Simulation summary

Nb6RuSn (space group Pm-3); r2SCAN; electron-phonon coupling constant λ: 0.595; electrons' mean free path at 300 K: 2.777 nm
NiPt3Si8 (space group Pm-3m); PET-OMAD-S (machine-learned potential); transverse speed of sound in a polycrystal: 1.796 km/s; elastic Debye temperature: 245.1 K